First-principles data

HfFeIrIn [F-43m] by DFT-r2SCAN => energy of formation -0.41 eV per atom
CeBiOSe2 [P4/nmm] by DFT-r2SCAN => net moment 0.00 μB per atom
YMg2Pd4In [R-3m] by DFT-r2SCAN => states at the Fermi level 0.38 per eV per atom
Cu6NbWTe8 [P-4m2] by r²SCAN+rVV10 => net moment 0.06 μB per atom
Ti4AuZn3 [Pmma] by DFT-r2SCAN => plasma frequency 2.88 eV, rms Fermi velocity 3.23 ×10⁵ m/s, resistivity times mean free path 20.5 ×10⁻¹⁶ Ω m², lowest plasma frequency 2.34 eV, highest plasma frequency 3.31 eV, resistivity times mean free path along best axis 16.5 ×10⁻¹⁶ Ω m²
PbMn2O6 [P-31m] by r²SCAN+U shifted to the HSE06 gap => refractive index at 589 nm (across c) 2.94, refractive index at 589 nm (along c) 2.80
Ta2O3(SeO4)2 [R-3m] by r²SCAN+rVV10 => electrons per atom (filled shells, Ta 5d) 2.3, band centre from the valence band top (filled shells, Ta 5d) -3.88 eV, electrons per atom (filled shells, Se 4p) 1.4, band centre from the valence band top (filled shells, Se 4p) -5.69 eV, electrons per atom (filled shells, O 2p) 4.9, band centre from the valence band top (filled shells, O 2p) -2.37 eV
AcPdTeO6 [P-31c] by DFT-r2SCAN => electron density of states mass 4.5 m_e, effective density of conduction states at 300 K 2.4e+20 per cm³, distance to the next conduction band of its spin 0.00 eV, hole mass 13 m_e, hole density of states mass 11 m_e, effective density of valence states at 300 K 8.8e+20 per cm³
Ba3Mg2Bi4 [C2/m] by r²SCAN+rVV10 => hole mass (at 4° from [10−1]) 0.29 m_e, hole mass (along b) 0.38 m_e, hole mass (at 17° from [101]) 1.4 m_e
Na2Ni2PtO6 [C2/m] by DFT-HSE06 => sizes of the largest moments within atomic spheres (Ni) 0.91 μB, sizes of the largest moments within atomic spheres (O) 0.11 μB
Y3Co3Ni [Cmcm] by DFT-r2SCAN => computed band gap 0.00 eV
PuCdPN [R-3m] by DFT-r2SCAN => states at Fermi level with spin-orbit coupling 0.15 per eV per atom
AgBiCuF6 [C2/c] by DFT-HSE06 => sizes of the largest moments within atomic spheres (Cu) 0.82 μB
RbNaAu2Se2 [Amm2] by r²SCAN+rVV10 shifted to the HSE06 gap => refractive index at 589 nm (along a) 2.73, refractive index at 589 nm (along b) 2.16, refractive index at 589 nm (along c) 2.58
Sr2Zr3O8 [C2/m] by DFT-r2SCAN => electrons per atom (filled shells, Zr 4d) 1.8, band centre from the valence band top (filled shells, Zr 4d) -2.49 eV, electrons per atom (filled shells, O 2p) 5.0, band centre from the valence band top (filled shells, O 2p) -1.50 eV
Ti2CuGa3 [Fmmm] by DFT-r2SCAN => resistivity times mean free path along worst axis 47.6 ×10⁻¹⁶ Ω m²